{"formula": "TaRhGe", "sg": "Pnma", "case": "(012) surface", "xc": "r2SCAN meta-GGA", "surface energy per unit area [J/m2]": 2.19}
{"formula": "CaGa₄O₇", "sg": "C2/c", "case": "(100) surface plane", "xc": "r2SCAN meta-GGA", "surface energy per unit area [J/m2]": 1.22}
{"formula": "Cr₂B", "sg": "Fddd", "case": "(100) surface plane", "xc": "r2SCAN meta-GGA", "surface energy per unit area [J/m2]": 3.30}
{"formula": "Ta5Si3B", "sg": "P63/mcm", "case": "(11-22) surface", "xc": "r2SCAN meta-GGA", "surface energy per unit area [J/m2]": 2.50}
{"formula": "Sr2PtN2", "sg": "I4/mmm", "case": "(110) surface", "xc": "r2SCAN meta-GGA", "surface energy per unit area [J/m2]": 0.62}
{"formula": "Eu₃HgO", "sg": "Pm-3m", "case": "(100) surface plane", "xc": "r2SCAN+rVV10", "surface energy per unit area [J/m2]": 0.76}
{"formula": "B2 ScPd", "case": "(221) surface plane", "xc": "DFT (PBEsol)", "surface energy per unit area [J/m2]": 1.51}
{"formula": "Sr₂MgWO₆", "sg": "C2/m", "case": "(010) surface plane", "xc": "r2SCAN meta-GGA", "surface energy per unit area [J/m2]": 1.24}
{"formula": "BaCO3", "sg": "R3m", "case": "(12-32) surface", "xc": "r2SCAN meta-GGA", "surface energy per unit area [J/m2]": 0.60}
{"formula": "Zr₅Sb₄", "sg": "I4/m", "case": "(110) surface plane", "xc": "r2SCAN meta-GGA", "surface energy per unit area [J/m2]": 0.56}
{"formula": "Sc17TiB36", "sg": "R-3m", "case": "(10-11) surface", "xc": "r2SCAN meta-GGA", "surface energy per unit area [J/m2]": 2.92}
{"formula": "Mg2IrCu3", "sg": "R-3m", "case": "(01-12) surface", "xc": "r2SCAN meta-GGA", "surface energy per unit area [J/m2]": 1.56}
{"formula": "Ba₁₇HgCr₁₂S₃₆", "sg": "P1", "case": "(10-1) surface plane", "xc": "r2SCAN meta-GGA", "remark": "may be polar", "surface energy per unit area [J/m2]": 0.62}
{"formula": "LiSi", "sg": "I4₁/a", "case": "(310) surface plane", "xc": "r2SCAN meta-GGA", "surface energy per unit area [J/m2]": 0.78}
{"formula": "Sb3Te2", "sg": "R-3m", "case": "(01-15) surface", "xc": "r2SCAN meta-GGA", "surface energy per unit area [J/m2]": 0.23}
{"formula": "LiHoGe", "sg": "P-62m", "case": "(10-11) surface plane", "xc": "r2SCAN meta-GGA", "surface energy per unit area [J/m2]": 1.28}